PbSnCd2P3Sb [P1]
functional: DFT-HSE06
theoretical min. direct gap: 0.266 eV

BeKP [P6_3/mmc]
functional: optPBE-vdW
theoretical min. direct gap: 1.297 eV

Ni4PtCo2Mn [P4/mmm]
functional: DFT-PBEsol
polycrystalline shear wave velocity: 3.047 km/s
θD from elastic constants: 451.9 K

Ti2Co2Hf3Si5 [Pmm2]
functional: DFT-PBEsol
ΔHf: -0.31 eV/atom

hafnium disulfide, free-standing 2D crystal
functional: DFT-HSE06
electron affinity χ: 4.83 eV

Nb2TaC [Cmmm]
functional: PET-OMat-S (machine-learned potential)
ΔHf: -0.26 eV/atom

CdPtSi [Pnma]
functional: MACE-MPA-0 (machine-learned potential)
remark: doubtful: it relaxed to a cell whose proportions differ from the given one's by over 8%
GH: 29.29 GPa
E_VRH: 81.22 GPa
isotropic Poisson ratio (VRH): 0.387
longitudinal sound velocity vl (polycrystalline): 3.825 km/s
polycrystalline shear wave velocity: 1.645 km/s
θD from elastic constants: 214.5 K

Sn2AgAuCo [P3m1], spin-polarized, FM
functional: DFT-r2SCAN
net magnetic moment μ: 0.06 μB/atom

NaAgI6 [P-1], +0.75% biaxial strain in the (001) plane
functional: DFT (LDA)
theoretical energy gap: 0.39 eV

Ag2CuIn2 [I4mm]
functional: DFT-r2SCAN
volume per atom: 18.8 A^3/atom

PbSnLi8O8 [Amm2]
functional: rMGGAC
hole effective mass (harmonic mean over directions): 1.688 m_e

RuPbSrBaO6 [F-43m]
functional: DFT-r2SCAN
remark: not the ground state
D(E) averaged from about 0.2 eV below to about 0.2 eV above EF: 0.112 states/eV per atom
spin polarization P close to the Fermi level: -7.69 %
maximum spin magnetic moment on a single atom: 1.885 μB

SrBi2S4 [R-3m]
functional: DFT (LDA)
lowest zone-centre optic mode frequency (negative when imaginary): 37.09 cm^-1

2H-NbSe2 [P63/mmc]
functional: r2SCAN+SOC
D(E) averaged from about 0.2 eV below to about 0.2 eV above EF: 0.915 states/eV per atom

AgBC4N4 [P-43m]
functional: DFT-r2SCAN
volume per atom: 18.9 A^3/atom

Sc4Ag2NiAl [R-3m]
functional: DFT-PBEsol
D(E) averaged from about 0.2 eV below to about 0.2 eV above EF: 0.783 states/eV per atom
GH: 34.75 GPa
E_VRH: 92.92 GPa
second-order elastic constant C11: 145.2 GPa
second-order elastic constant C12: 83.89 GPa
second-order elastic constant C13: 55.35 GPa

Mg2CuCdO4 [Pmm2]
functional: r2SCAN+rVV10
ΔHf: -1.69 eV/atom

Ir3Ru3ZrHf2Sc3 [Imm2], biaxially strained by -1.5% in the (010) plane
functional: MACE-MPA-0 (machine-learned potential)
volume per atom: 16.7 A^3/atom

Ni2Cr2C [R-3m], lattice parameters set to Cr2Rh2C values
functional: DFT-r2SCAN
mean nearest-neighbor separation: 2.238 Å
average of the 12 shortest interatomic distances from the Ni site: 2.677 Å

PdS2Br6 [P-1]
functional: DFT-HSE06
theoretical min. direct gap: 2.223 eV

KOsF6 [R-3]
functional: DFT-PBEsol
net magnetic moment μ: 0.38 μB/atom

CuAuLaCa [F-43m]
functional: SCAN+rVV10
volume per atom: 23.6 A^3/atom

LuKTe2 [P6_3/mmc]
functional: MACE-MPA-0 (machine-learned potential)
volume per atom: 35.1 A^3/atom

PuAl2 [Fd-3m]
functional: rMS-RPBEl
remark: not the ground state
volume per atom: 19.5 A^3/atom

ordered In0.75Al0.25P0.5Sb0.5 [P3m1]
functional: PET-OMAD-S (machine-learned potential)
B0: 53 GPa

SbIn3Se6 [P2_1/m], lattice parameters set to SbIn3S6 values
functional: DFT-r2SCAN
hole effective mass (harmonic mean over directions): 2.139 m_e

thortveitite-type manganese pyroarsenate, AFM stacking of FM (001) layers
functional: DFT-r2SCAN
maximum spin magnetic moment on a single atom: 4.556 μB
energy relative to the FM-initialized state: -7.14 meV per Mn atom

RuCrV6 [Cmmm], 5 GPa
functional: DFT-PBEsol
volume per atom: 12.5 A^3/atom

Au3Ga3Se4Te2, sheet
functional: DFT-PBEsol
ΔHf: -0.16 eV/atom

SnZnGePAs [P1], biaxially strained by -1% in the (001) plane
functional: DFT-PBEsol
theoretical energy gap: 0.00 eV

BiInAu2Sn [P3m1]
functional: r2SCAN+rVV10
D(E) averaged from about 0.2 eV below to about 0.2 eV above EF: 0.358 states/eV per atom

Mg3Be3Se5Te [P3m1]
functional: DFT-HSE06
remark: doubtful
effective mass of electrons: 0.38 m_e